Calculated properties

With PET-OMAD-S (machine-learned potential), we obtain for rhombohedral ordered InP0.4As0.6 (R3m) a C44 of 23.06 GPa, a Poisson's ratio (Voigt–Reuss–Hill average) of 0.295, a HV (empirical estimate) of 4.082 GPa, a speed of sound (longitudinal, polycrystalline) of 4.199 km s⁻¹, a polycrystalline shear wave velocity of 2.263 km s⁻¹ and a Debye temperature ΘD from the average sound velocity of 250.5 K.
Calculations on cubic Na2Cd3Te4 (P-43m) with PBE+D3(BJ) yield a C44 of 0.82 GPa.
With MACE-MPA-0+D3(BJ) (machine-learned potential), we obtain for hexagonal AlBNAs (P-6m2) (remark: doubtful: it relaxed to a cell whose proportions differ from the given one's by over 8%) a C44 of 13.99 GPa.
Calculations on tetragonal TiSiS4 (P-4m2) with SevenNet-l3i5+D3(BJ) (machine-learned potential) yield a C44 of 8.21 GPa and a Poisson's ratio (Voigt–Reuss–Hill average) of 0.267.
With PET-MAD-S 1.6+D3(BJ) (machine-learned potential), we obtain for trigonal In3GaSe2S2 (P3m1) a C44 of 9.71 GPa.
Calculations on hexagonal Ba2Ag2CS (P-6m2) with PET-MAD-S 1.6 (machine-learned potential) yield a C44 of 13.79 GPa, a Poisson's ratio (Voigt–Reuss–Hill average) of 0.347, a speed of sound (longitudinal, polycrystalline) of 2.923 km s⁻¹, a polycrystalline shear wave velocity of 1.415 km s⁻¹ and a Debye temperature ΘD from the average sound velocity of 163.8 K.
Calculations on hexagonal SiC (silicon carbide) (P63/mmc) with GFN1-xTB (tight binding) yield a C44 of 93.97 GPa.
With SevenNet-l3i5 (machine-learned potential), we obtain for rhombohedral ordered SnSe0.5S1.5 (R-3m) a C44 of 16.75 GPa, a Poisson's ratio (Voigt–Reuss–Hill average) of 0.270, a speed of sound (longitudinal, polycrystalline) of 3.540 km s⁻¹, a polycrystalline shear wave velocity of 1.989 km s⁻¹ and a Debye temperature ΘD from the average sound velocity of 224.0 K.
Calculations on tetragonal ZnSnSSe (P4/mmm) with PET-MAD-S 1.6 (machine-learned potential) yield a C44 of 20.94 GPa, a Poisson's ratio (Voigt–Reuss–Hill average) of 0.300, a speed of sound (longitudinal, polycrystalline) of 4.272 km s⁻¹, a polycrystalline shear wave velocity of 2.282 km s⁻¹ and a Debye temperature ΘD from the average sound velocity of 272.0 K.
With PET-MAD-S 1.6 (machine-learned potential), we obtain for tetragonal Ga5N4As (I-4m2) a C44 of 78.62 GPa, a Poisson's ratio (Voigt–Reuss–Hill average) of 0.304, a HV (empirical estimate) of 10.16 GPa, a speed of sound (longitudinal, polycrystalline) of 6.285 km s⁻¹, a polycrystalline shear wave velocity of 3.338 km s⁻¹ and a Debye temperature ΘD from the average sound velocity of 470.1 K.
With MACE-MPA-0+D3(BJ) (machine-learned potential), we obtain for MgZnSe2 (R3m) a C44 of 16.95 GPa, a Poisson's ratio (Voigt–Reuss–Hill average) of 0.339, a speed of sound (longitudinal, polycrystalline) of 4.461 km s⁻¹, a polycrystalline shear wave velocity of 2.204 km s⁻¹ and a Debye temperature ΘD from the average sound velocity of 253.7 K.
With DFT-PBEsol, we obtain for cubic Hf5SiN8 (F-43m) a C44 of 110.7 GPa, a Poisson's ratio (Voigt–Reuss–Hill average) of 0.302, a speed of sound (longitudinal, polycrystalline) of 6.170 km s⁻¹, a polycrystalline shear wave velocity of 3.286 km s⁻¹ and a Debye temperature ΘD from the average sound velocity of 475.2 K.
With PET-OMat-S (machine-learned potential), we obtain for trigonal Au4AgPdSn6 (P3m1) a C44 of 23.05 GPa, a Poisson's ratio (Voigt–Reuss–Hill average) of 0.393, a speed of sound (longitudinal, polycrystalline) of 2.973 km s⁻¹, a polycrystalline shear wave velocity of 1.248 km s⁻¹ and a Debye temperature ΘD from the average sound velocity of 147.0 K.
Calculations on tetragonal Zn4SSe2Te (I-4) with PET-OMAD-S (machine-learned potential) yield a C44 of 37.53 GPa.
Calculations on rock-salt titanium carbide (Fm-3m) with DFT (LDA) yield a C44 of 183.8 GPa, a Poisson's ratio (Voigt–Reuss–Hill average) of 0.218, a speed of sound (longitudinal, polycrystalline) of 10.43 km s⁻¹, a polycrystalline shear wave velocity of 6.258 km s⁻¹ and a Debye temperature ΘD from the average sound velocity of 968.4 K. As measured, it has a C44 of 175 GPa (NaCl structure), a Poisson's ratio of 0.19 (ceramic, 298 K, hot-pressed, pulse echo overlap), a longitudinal speed of sound of 10.03 km/s (298 K), a transverse speed of sound of 6.1 km/s (ceramic, 96% dense, pulse-echo ultrasonic) and a Debye temperature of 916 K (single crystal).
With SevenNet-l3i5 (machine-learned potential), we obtain for tetragonal Ca2In3As3 (P4mm) a C44 of 2.96 GPa.